First-principles data

* HF attack on a B(OH)₂-OB(OH)₂ cluster representing B₂O₃ with B–O bond rupture in aqueous medium, 3 further explicit waters, etchant at 1 mol/L, associative path: PBE0-D3(BJ)/SMD//B3LYP-D4 (remark: this method missed its lab check) Gibbs energy of the reactant complex relative to the separated reactants (25 °C) 16.4 kJ/mol, Gibbs energy of the first transition state relative to the separated reactants (B-F forms and H transfer, 25 °C) 50.3 kJ/mol, Gibbs energy of the first intermediate relative to the separated reactants (adduct, 25 °C) 19.7 kJ/mol, Gibbs energy of the second intermediate relative to the separated reactants (adduct, 25 °C) 31.5 kJ/mol, Gibbs energy of the third transition state relative to the separated reactants (B-O breaks, 25 °C) 35.8 kJ/mol, Gibbs energy of the product complex relative to the separated reactants (25 °C) 15.0 kJ/mol
* alpha-GaN, Oᵢ, charge -1, spin 1/2, about Cs symmetry, nucleus: Ga with 4 N at 1.83 to 1.97 Å, 1.83 Å from the atom with the most spin: PBEsol on HSE06 geometries (remark: this charge is never the stable one; the sign means little, as η is near 1) quadrupole coupling eQVzz/h of ⁶⁹Ga -23.2 MHz
* double Se vacancy on adjacent sites of one atomic plane in an isolated puckered SnSe monolayer: r2SCAN+rVV10 (remark: not checked against measurements) formation energy when neutral (from solid Se) 4.05 eV, formation energy when neutral (Sn-rich) 2.74 eV, formation energy when neutral (Se-rich) 4.05 eV
* ferroelectric orthorhombic ZrO₂, Ru_Zr: DFT-HSE06 (remark: less sure for a partly filled d or f shell; a charge may not be stable; the carriers may be the host's own; the host's gap may be too narrow) transition level above valence band (+3/+2) 0.15 eV, transition level below conduction band (+3/+2) 5.38 eV
* NbC (space group Fm3̄m, No. 225), vacancy-mediated migration of Ru, on Nb's site, paired with a vacancy of Nb: optB86b-vdW on r2SCAN geometries (remark: not checked against measurements; activation energies built on it missed their lab check) migration barrier (in all three dimensions) 4.42 eV, top of the highest hop in which the guest moves (above the lowest guest-vacancy pair) 2.96 eV
* an interstitial N2 molecule in amorphous In-Zn oxide (In:Zn = 2:1), at a site beside a void where it rests at charge 0 as an N2 molecule, with N bonded to Zn at 2.43 Å, and N bonded to no metal, Fermi level at the conduction band minimum, against N2 gas: HSE06 (relaxed in HSE06) (remark: a learned potential made the glass; not checked against measurements; without dispersion; one site in one model) formation energy (charge 0) 1.97 eV
* Ga vacancy with added 3 H near the interface of amorphous SiO2 on amorphous InGaZnO4 (model 2), 2.4 Å into the amorphous InGaZnO4 from interface 1: DFT-r2SCAN (remark: one site in one model; includes a wider rearrangement of the stack; an unsure charge correction; not checked against measurements) binding energy (positive if bound) relative to 3 separate atoms of interstitial H 5.0 Å into the amorphous InGaZnO4 (Fermi level at the VBM of amorphous InGaZnO4) -0.15 eV
* reaction GeCl₂(OH)(g) + e⁻ → GeCl₂⁺(g) + OH(g) + 2e⁻: ωB97M-V//ωB97X-D3(BJ) (remark: not checked against measurements) thermochemical threshold energy at 0 K 12.26 eV
* amorphous InGaZnO4 of low density (5.24 g/cm³), In atom (bonded to 4 O; 3.59 Å from the defect) at an O vacancy holding one H (charge -1; as H on metal; the missing O was bonded to 2 In, 1 Ga and 1 Zn; nearest metals Zn at 1.8 Å, Ga at 1.9 Å, In at 2.0 Å, In at 2.6 Å and In at 3.8 Å): DFT-r2SCAN (remark: such values missed their lab check, which had only other elements; a learned potential made the glass; it may ionize in a larger cell; metals trap two of the electrons, and in HSE06 such forms are almost never as stable as charge +1) quadrupole coupling C_Q of ¹¹⁵In 278 MHz, field-gradient asymmetry η 0.53
* Al at the (112̄1)[11̄00] symmetric tilt grain boundary of hcp Ru, one solute atom per 0.84 nm²: RPBE (remark: the same calculation in r2SCAN missed its lab check) segregation energy from a substitutional site in bulk Ru (negative if bound) (most stable site) -0.53 eV
* the aqueous cleavage of the Ga-O bond of GaF2(H2O)-OGa(OH)2(H2O) (a cluster model of Ga2O3) by H2O2 (keeping its O-O bond), 3 further explicit waters, etchant at 1 mol/L, a path on which the metal first binds the new group: r2SCAN-D4/SMD//B3LYP-D4 (remark: this method missed its lab check; includes the metal's uptake of water; the metal may hold too few waters; forms with a further bridge, which can be much lower, were left out) Gibbs energy of the reactant complex relative to the separated reactants (25 °C) -28.6 kJ/mol, Gibbs energy of the first transition state relative to the separated reactants (Ga-O forms, 25 °C) -14.2 kJ/mol, Gibbs energy of the intermediate relative to the separated reactants (with the bond whole and a new group other than water on the metal, 25 °C) -26.6 kJ/mol, Gibbs energy of the second transition state relative to the separated reactants (Ga-O breaks, 25 °C) 13.4 kJ/mol, Gibbs energy of the product complex relative to the separated reactants (25 °C) 4.4 kJ/mol
* GaN (wurtzite), In content 33.3% of cation sites, (0001) film at -2% biaxial strain, one quasi-random Ga32In16N48 cell: DFT-r2SCAN (remark: not checked against measurements) electromechanical coupling kt² 1.2 %
* reaction of [Fe(H₂O)₆]³⁺ with CH₃O₃S⁻ in water to give [Fe(CH₃O₃S)(H₂O)₅]²⁺ and H₂O, ligand, in any protonation state: methanesulfonate: LC-ωPBE-D3(BJ)/SMD//B3LYP-D4 with no outer waters (remark: the same calculation in ωB97M-V/SMD missed its lab check; the method's mean absolute error on like measurements is 8.8 log units) log10 of the binding constant at 25 °C 6.5
* 4H-SiC (P63mc) with Sb on 2.08% of the Si sites (1.0×10²¹ cm⁻³), periodic array of neutral dopants, site beside 4 C (hexagonal), at the undoped r2SCAN lattice, site symmetry 3m, no spin-orbit coupling: TASK on r2SCAN geometries (remark: the same calculation in HSE06 missed its lab check; another form is close in energy, and other methods may prefer it) optical effective mass along c (undoped host with as many electrons in rigid bands) 0.554 m_e, optical effective mass perpendicular to c (undoped host with as many electrons in rigid bands) 0.371 m_e
* Al(N(CH₃)₂)2F* on CoAl(110) with mixed Al/Co termination: rev-vdW-DF2 (remark: this method missed its lab check on binding energies) harmonic free energy of adsorption at 10 Pa (200 °C) -1.03 eV, harmonic free energy of adsorption at 10 Pa (300 °C) -0.72 eV, harmonic free energy of adsorption at 10 Pa (400 °C) -0.41 eV
* monoclinic HfO2 (space group P21/c), S on O's site, on the O site with 3 Hf neighbours at a mean 2.08 Å, net spin 0 μB at charge +4 and 1 μB at charge +3, in a metastable form at charge +3: r2SCAN + one-dimensional multiphonon theory with HSE06 coupling (remark: it has rearranged away from the named sites; the same atoms are lower as another defect; one charge is never the lowest (negative U); other routes probably dominate; depends on where the coupling is taken; such values missed their lab check badly, and real capture can be far faster) direct multiphonon capture cross-section at 300 K (electron capture at charge +4) 7.5e-20 cm²
* vacancy-compensated Ga-doped Pca2₁ Hf₀.₅Zr₀.₅O₂, Ga on 6.25% of cation sites and vacancies on 1.56% of O sites, (111) film at +2% biaxial strain, one quasi-random Hf15Zr15Ga2O63 cell, uniform polarization reversal with the polar and spacer layers swapping roles: r2SCAN+rVV10 (remark: not checked against measurements) energy of the reversed state relative to the start, with the dopants left in place 25.5 meV per formula unit, spontaneous polarization (half the charge switched along c) 36.5 μC/cm², spontaneous polarization (normal to the film) 20.7 μC/cm²
* gaseous CF3CN, name: trifluoroacetonitrile: ωB97X-D3(BJ) Hirshfeld charge on each F atom -0.05 e, least positive Hirshfeld charge on one C atom 0.06 e, most positive Hirshfeld charge on one C atom 0.26 e, Hirshfeld charge on the N atom -0.16 e
* gas-phase reaction RhCl3 → RhCl2 + Cl: a collision-limit estimate on ωB97M(2)//PBE0-D3(BJ) with Lindemann falloff (remark: not checked against measurements; a ground state's spin is unsure; the products need a change of spin) log10 of an upper bound on the rate constant in s⁻¹ (300 °C, in 100 Pa of N2) -6.8
* amorphous Ga-Zn oxide (Ga:Zn = 1:5), Zn atom (bonded to 4 O; 3.18 Å from the defect) at interstitial H (charge +1; as a hydroxyl; nearest metals Zn at 2.3 Å, Zn at 2.4 Å, Zn at 2.5 Å, Zn at 2.7 Å and Zn at 2.7 Å): HSE06 on r2SCAN geometries (remark: such values missed their lab check; a learned potential made the glass; includes a lasting rearrangement of the glass) quadrupole coupling C_Q of ⁶⁷Zn 16.2 MHz
* SiC (space group P6₃mc, No. 186), (0001) double Shockley stacking fault (6,2), 4H polytype, Zhdanov numbers counted towards the Si face, under 3% compressive strain along the plane's normal, counting the work against that constant stress: DFT-r2SCAN (remark: not checked against measurements) fault energy -22.0 mJ/m²
* Si₃N₄ (amorphous, surface NH₂: 4.3 nm⁻², surface NH: 4.3 nm⁻²), etch step (*N)3SiF + HF(g) + HF(g) → (*N)2SiF2 + *NH + HF(g) (HF breaking the Si-N back bond, with a second HF as the proton's relay), at the Si that starts bonded to F at 1.61, N at 1.74, N at 1.74 and N at 1.75 Å, whose 1.74 Å bond breaks, 1.16 nm² cell: HSE06-D3(BJ)//r2SCAN+rVV10 (remark: its edge-sharing tetrahedra may be unusually reactive; one patch of a glass that a learned potential made; one site of one small amorphous model; the surface is metastable, as it has a lower form) calculated gap of the thin slab with its surface states (after the step, with any gaseous product gone) 4.71 eV, highest occupied level of the slab (after the step, with any gaseous product gone, relative to vacuum) -5.54 eV, lowest unoccupied level of the slab (after the step, with any gaseous product gone, relative to vacuum) -0.82 eV
* gas-phase dissociative ionization e⁻ + MoMe(CO) → MoMe + CO⁺ + 2 e⁻: B2GP-PLYP-D3(BJ)//ωB97X-D3(BJ) (remark: not checked against measurements) thermochemical threshold energy at 0 K 15.01 eV
* CHCHCCHO* → CHCHCCO* + H* on Ir(111): optB88-vdW//rev-vdW-DF2 (remark: the same calculation in rev-vdW-DF2 missed its lab check) activation barrier from the adsorbed reactant 0.71 eV
* 2×1-reconstructed Si(100) with both atoms of each dimer terminated by one H apiece, reaction SiMe3(NMe2) → SiMe3* + NMe2* (opening one of the surface's Si-Si bonds; SiMe3(NMe2) = (dimethylamino)trimethylsilane), 1.18 nm² cell, gas at 10 Pa: transition-state theory on r2SCAN+rVV10 (remark: this method missed its lab check on sticking probabilities; the product can fall back, so it assumes a further step that takes 1 s; with estimated vibrations) log10 of the net rate per site in s⁻¹, ignoring competing reactions (150 °C) -23.3, log10 of the net rate per site in s⁻¹, ignoring competing reactions (250 °C) -19.2, log10 of the net rate per site in s⁻¹, ignoring competing reactions (350 °C) -16.8, log10 of the net rate per site in s⁻¹, ignoring competing reactions (450 °C) -16.3
* Si(OSiH₃)₃–OH + H₃O⁺(aq) (Si–O acid hydrolysis, SiO₂ cluster model), 3 further explicit waters, etchant at 1 mol/L, associative path: PBE0-D3(BJ)/SMD//B3LYP-D4 (remark: this method missed its lab check; probably too high, as the hydronium must stay beside the bond) Gibbs energy of the reactant complex relative to the separated reactants (25 °C) 31.5 kJ/mol, Gibbs energy of the intermediate relative to the separated reactants (adduct, 25 °C) 74.9 kJ/mol, Gibbs energy of the second transition state relative to the separated reactants (Si-O breaks, 25 °C) 81.4 kJ/mol, Gibbs energy of the product complex relative to the separated reactants (25 °C) 32.8 kJ/mol
* amorphous Al2O3 with 7.2 OH per nm², reaction C3H7Cl2OSi* + H* → C3H8Cl2OSi at a full inhibitor layer of trichloro(propyl)silane (bound by Si(nPr)Cl3 + H* → SiC3H7Cl2* + HCl; 2.7 per nm²), 1.11 nm² cell: transition-state theory on ωB97M-V//r2SCAN+rVV10 (remark: r2SCAN+rVV10 missed its lab check on layers' densities and losses; one patch of a glass that a learned potential made; the loss may only thin the layer; the slab has a lower form) log10 of the net rate per site in s⁻¹, ignoring competing reactions (150 °C) -2.4, log10 of the net rate per site in s⁻¹, ignoring competing reactions (250 °C) 1.6, log10 of the net rate per site in s⁻¹, ignoring competing reactions (350 °C) 4.2, log10 of the net rate per site in s⁻¹, ignoring competing reactions (450 °C) 6.1
* Σ17(334) symmetric tilt grain boundary with rotation axis [11̄0] in bcc iron: DFT-r2SCAN (remark: this method missed its lab check; r2SCAN probably overstates its magnetism) grain boundary energy 1.325 J/m², excess volume per area 0.22 Å
* β-Ga₂O₃ (space group C2/m, No. 12), Ag_Ga, on the Ga site with 6 O neighbours at a mean 2.00 Å, net spin 1 μB at charge -1 and 0 μB at charge -2: DFT-r2SCAN mass-weighted displacement ΔQ between the charge states (-1/-2) 4.00 amu^½ Å, largest displacement of an atom between the charge states (-1/-2) 0.33 Å
* B₄C (space group Cm, No. 8), O_C, on the 2a site with 4 B neighbours at a mean 1.56 Å: DFT-r2SCAN Bader charge of the O atom (defect charge +2) -1.63 e, Bader charge of the O atom (defect charge 0) -1.70 e
* single Se atom adsorbed on free-standing puckered GeSe monolayer: r2SCAN+rVV10 (remark: one charge is never the lowest in HSE06 (negative U); an unsure charge correction; such values missed their lab check) transition level above valence band (-1/-2) 1.46 eV, transition level below conduction band (-1/-2) 0.14 eV, transition level relative to the vacuum level (-1/-2) -3.52 eV
* non-crystalline In–Ga–Zn oxide with [In]:[Ga]:[Zn] = 1:1:4, O atom (bonded to 1 Ga and 3 Zn; 2.90 Å from the defect) at an O vacancy holding one H (charge +1; as H on metal; the missing O was bonded to 1 In and 3 Zn; nearest metals Zn at 1.7 Å, Zn at 1.9 Å, In at 2.2 Å, Zn at 2.5 Å and Ga at 3.6 Å): LAK on r2SCAN geometries (remark: such values missed their lab check; a learned potential made the glass) quadrupole coupling C_Q of ¹⁷O -3.13 MHz